Calculated properties

| Crystal | Space group | System | Functional | Relative volume change [%] |
|---|---|---|---|---|
| ordered Cd₀.₇₅Hg₀.₂₅Te | #160 | pressurized to 0.5 GPa | HSE06 hybrid DFT | -1.213 |
| 4H-ZnS | #186 | pressurized to 2.5 GPa | r2SCAN meta-GGA | -2.907 |
| Ba₃Al₂MoO₉ | #164 | pressurized to 4 GPa | HSE06 hybrid DFT | -2.465 |
| ZnSiN2 | I-42d | at 10 GPa | r2SCAN meta-GGA | -4.097 |
| ordered Cd₀.₇₅Zn₀.₂₅Se | #160 | pressurized to 3 GPa | HSE06 hybrid DFT | -5.003 |
| RuO4 | I-42m | at 3 GPa | HSE06+D3 | -16.72 |
| La₂AgIn₃ | #156 | pressurized to 6 GPa | r2SCAN meta-GGA | -8.452 |
| Zr₆WPt | #139 | pressurized to 3 GPa | r2SCAN meta-GGA | -2.431 |
| GdScO₂ | #166 | pressurized to 4 GPa | DFT (PBEsol) | -3.212 |
| Ti₂Co₃NiAl₆ | #107 | pressurized to 6 GPa | r2SCAN meta-GGA | -3.468 |
| Hf₂GaSb₃ | #115 | pressurized to 4.5 GPa | r2SCAN meta-GGA | -4.033 |
| GaAl5P6 | P-4m2 | at 3 GPa | r2SCAN meta-GGA | -3.060 |